Computed values

crystal	space group	system	theory	remark	result	experiment
AlCu3GaHf2Ni	No. 156	superlattice with a 1 + 1 repeat	OFR2	-	density of electronic states g(E) within roughly 0.4 eV on either side of the Fermi level 0.447 states/eV per atom	-
Sc2Ir4SnGe	P4/nmm	2 + 2 superlattice	r2SCAN	doubtful: the k-mesh, or the interpolation on it, may be too coarse	density of electronic states g(E) within roughly 0.4 eV on either side of the Fermi level 0.174 states/eV per atom	-
MnP-type PdGe	Pnma	-	r2SCAN	-	density of electronic states g(E) within roughly 0.4 eV on either side of the Fermi level 0.259 states/eV per atom	-
InN2Ti6Tl	No. 123	superlattice with a 1 + 1 repeat	r2SCAN-L	-	density of electronic states g(E) within roughly 0.4 eV on either side of the Fermi level 1.072 states/eV per atom	-
AgSb	No. 51	-	WC	-	density of electronic states g(E) within roughly 0.4 eV on either side of the Fermi level 0.383 states/eV per atom	-
S2Se2SnZr	No. 8	-	rVV10	-	density of electronic states g(E) within roughly 0.4 eV on either side of the Fermi level 0.266 states/eV per atom	-
AuFeGa2	No. 51	-	HISS	doubtful: the run may have ended in a false, metastable or unconverged electronic or spin state	density of electronic states g(E) within roughly 0.4 eV on either side of the Fermi level 0.307 states/eV per atom; spin polarization P close to the Fermi level -20.91 %; maximum spin magnetic moment on a single atom 2.474 μ_B	-
LaZnAl2Ge	I4mm	-	LDA	-	density of electronic states g(E) within roughly 0.4 eV on either side of the Fermi level 0.459 states/eV per atom	-
In2RhY	No. 63	-	vdW-DF-cx	-	density of electronic states g(E) within roughly 0.4 eV on either side of the Fermi level 0.556 states/eV per atom	-
L12 TiPt3	Pm-3m	-	PBEsol	doubtful: the average over energy may be far from the value at the Fermi level itself, and can even change the other way	density of electronic states g(E) within roughly 0.4 eV on either side of the Fermi level 0.765 states/eV per atom	-
AlCo2FeGaHfIr2	No. 6	superlattice with a 2 + 2 repeat	PBEsol	-	density of electronic states g(E) within roughly 0.4 eV on either side of the Fermi level 0.711 states/eV per atom; spin polarization P close to the Fermi level -35.81 %; maximum spin magnetic moment on a single atom 2.928 μ_B	-
As2Ir3La2NiP2	No. 3	superlattice with a 2 + 2 repeat	PBEsol	-	density of electronic states g(E) within roughly 0.4 eV on either side of the Fermi level 0.582 states/eV per atom	-
alpha-elemental tantalum	-	-	LDA	-	density of electronic states g(E) within roughly 0.4 eV on either side of the Fermi level 1.304 states/eV per atom	-
Fe3Al (triiron aluminide)	No. 225	-	r2SCAN	-	density of electronic states g(E) within roughly 0.4 eV on either side of the Fermi level 0.767 states/eV per atom; spin polarization P close to the Fermi level -52.43 %; maximum spin magnetic moment on a single atom 2.482 μ_B	ordered moment = 2.14 μB (for Fe, Fe I site)
SSe6TeTi4	No. 6	-	r2SCAN+D3(BJ)	-	density of electronic states g(E) within roughly 0.4 eV on either side of the Fermi level 0.331 states/eV per atom	-
AuCdTi4	No. 59	superlattice with a 2 + 2 repeat	PBEsol	doubtful: it relaxed to a cell whose proportions differ from the given one's by over 8%	density of electronic states g(E) within roughly 0.4 eV on either side of the Fermi level 0.940 states/eV per atom; G_VRH 41.83 GPa; Young's modulus E in the Hill approximation 113.0 GPa; VRH Poisson's ratio 0.350; speed of sound (longitudinal, polycrystalline) 4.722 km/s; polycrystalline shear wave velocity 2.265 km/s	-
BaCo3Pb2	No. 191	-	LDA	-	density of electronic states g(E) within roughly 0.4 eV on either side of the Fermi level 1.456 states/eV per atom	-
L12 TaRh3	Pm-3m	-	optB88-vdW	-	density of electronic states g(E) within roughly 0.4 eV on either side of the Fermi level 0.612 states/eV per atom	-
LaIrAs	I41md	-	r2SCAN	-	density of electronic states g(E) within roughly 0.4 eV on either side of the Fermi level 0.573 states/eV per atom	-
AsMnTe2	No. 166	superlattice with a 4 + 4 repeat	PBEsol	-	density of electronic states g(E) within roughly 0.4 eV on either side of the Fermi level 0.615 states/eV per atom; spin polarization P close to the Fermi level -15.68 %; maximum spin magnetic moment on a single atom 3.953 μ_B	-
Cd5Mg5Y2	No. 51	superlattice with a 2 + 2 repeat	vdW-DF2	-	density of electronic states g(E) within roughly 0.4 eV on either side of the Fermi level 0.541 states/eV per atom	-
Ag3Cu3Sn2	No. 25	superlattice with a 1 + 1 repeat	r2SCAN	-	density of electronic states g(E) within roughly 0.4 eV on either side of the Fermi level 0.257 states/eV per atom	-
CuPSiZr	No. 129	-	TPSS	-	density of electronic states g(E) within roughly 0.4 eV on either side of the Fermi level 0.192 states/eV per atom	-
Cu3FeS4	No. 215	-	HISS	-	density of electronic states g(E) within roughly 0.4 eV on either side of the Fermi level 0.341 states/eV per atom; spin polarization P close to the Fermi level 91.61 %; maximum spin magnetic moment on a single atom 3.529 μ_B	-